Calculated properties

BaPdGe (#198) | PET-OMat-S (machine-learned potential) | longitudinal speed of sound in a polycrystal 3.470 km/s | transverse speed of sound in a polycrystal 1.633 km/s | elastic Debye temperature 181.9 K
wurtzite beryllium selenide (#186) | DFT (r2SCAN) | onset of strong absorption (10 per μm) 5.191 eV | reflectance at 589 nm 18.15 % | refractive index at 589 nm 2.485 | extinction coefficient at 589 nm 0.000 | refractive index at 193 nm 4.127 | extinction coefficient at 193 nm 2.557
KBC4N4 (#88), neutral carbon interstitial (C_i), 40-atom supercell | hybrid DFT (HSE06) | calculated widest gap near the Fermi level 3.559 eV | calculated gap between filled and empty levels 3.559 eV
ScNiSi3 (#65), neutral scandium interstitial (Sc_i), pure-element reservoirs, 50-atom supercell | hybrid DFT (HSE06) (remark: doubtful: it includes the strain energy of another functional's geometry) | formation energy 1.24 eV